Simulation summary

Task: estimate the PBE0-D4//rev-vdW-DF2 result for solid Al(C2H6Te)Cl3 (C2H6Te has SMILES C[Te]C) (molecular crystal, space group Pbcm, 4 formula units per primitive cell) (remark: the same calculation in rev-vdW-DF2 missed its lab check on differences between like compounds).
Answer: sublimation energy excluding zero-point and thermal contributions 104.7 kJ/mol, Δ_subH at 298 K 99.1 kJ/mol and dispersion component (D4) of the static energy of sublimation 85.6 kJ/mol

Q: What does rev-vdW-DF2//r2SCAN+rVV10 give for the reaction O-[C3H9Si]* + Hf(NMe2)4 → O-Hf(NMe2)3* + [C3H9Si]NMe2 (Hf(NMe2)4 = tetrakis(dimethylamido)hafnium) at a full inhibitor layer of hexamethyldisilazane (bound by SiMe3(NHSiMe3) + H* → SiC3H9* + SiC3H11N; 2.5 per nm²) on amorphous HfO2 with 6.7 OH per nm² (1.19 nm² cell) (remark: not checked against measurements; one patch of a glass that a learned potential made; other bonds change too)?
A: The reaction energy from the separated reactants to the adsorbed products is -0.09 eV and the overall reaction energy, separated reactants to separated products is -0.12 eV.

Task: estimate the hybrid DFT (HSE06) result for interstitial H near the orthorhombic Hf₀.₅Zr₀.₅O₂(100)/amorphous SiO₂ interface (1.4 Å into the amorphous SiO2 from interface 2, bonded to 1 O at charge +1, bonded to 1 Hf + 1 Zr at charge -1) (remark: one site in one model).
Answer: total spin moment in charge state +1 0.00 Bohr magnetons, distance from the H atom to its nearest bonded neighbor, O, in the +1 charge state 0.963 Å and q_IAO(H), charge state +1 0.42 e

Task: estimate the HSE06 (relaxed in HSE06) result for an O vacancy binding two H atoms in amorphous In-Ga-Zn-O (In:Ga:Zn = 5:1:6) (Fermi level at the conduction band minimum, against ½O2 and ½H2) (remark: a learned potential made the glass; not checked against measurements; some of its traps are shallow in r2SCAN, and may ionise in a larger cell).
Answer: standard deviation of the formation energy over sites, charge state 0 0.32 eV